Computed values

NaMnGe2O6 (space group C2/c), element: Na | DFT (r2SCAN) | mean binding energy of the Na 3.56 eV per atom | mean voltage for removing all the Na 3.56 V | swelling with the Na, against the emptied crystal 8.1 % | energy above rivals with all the Na removed 123 meV per atom | mean voltage of taking out all its Na 3.56 V
Na$_2$Mn$_2$As$_2$O$_7$(AsO$_4$) (space group No. 5), element: Na | r2SCAN+U | mean binding energy of the Na 4.34 eV per atom | mean voltage for removing all the Na 4.34 V | swelling with the Na, against the emptied crystal 9.3 % | energy above rivals with all the Na removed 155 meV per atom | mean voltage of taking out all its Na 4.34 V
NaFeGaF$_6$ (space group No. 102), element: Na | DFT (r2SCAN) | mean binding energy of the Na 3.18 eV per atom | mean voltage for removing all the Na 3.18 V | swelling with the Na, against the emptied crystal 11.2 % | energy above rivals with all the Na removed 45 meV per atom | mean voltage of taking out all its Na 3.18 V